SevenNet-l3i5 (machine-learned potential) predicts that Y9Al3SO2 (P-3m1) has an E<sub>f</sub> of -1.20 eV atom⁻¹. sX-LDA predicts that RbNaPb<sub>2</sub>Sb<sub>2</sub> (P3m1, No. 156) has a theoretical E<sub>g</sub> of 0.15 eV.